tetragonal TlInTe2(100) deposited on tetragonal KInTe2(100) by r²SCAN+rVV10 => work of separation 0.617 J/m², shortest distance across 3.59 Å, interface dipole 0.359 eV
cubic KBr(110) deposited on cubic Mg2Sn(110), lattice match 2 by r²SCAN+rVV10 => work of separation 0.554 J/m², shortest distance across 2.92 Å, interface dipole -1.97 eV
Ag(111) in contact with Mo2C(111) by r²SCAN+rVV10 => work of separation 2.37 J/m², work of adhesion (at most twice the metal's surface energy) 2.37 J/m², contact angle 23.7 degrees, spacing 1.68 Å
hexagonal BN(0001) deposited on trigonal SrMg2Bi2(0001), lattice match 2 by r²SCAN+rVV10 => work of separation 0.358 J/m², shortest distance across 2.74 Å, interface dipole -1.11 eV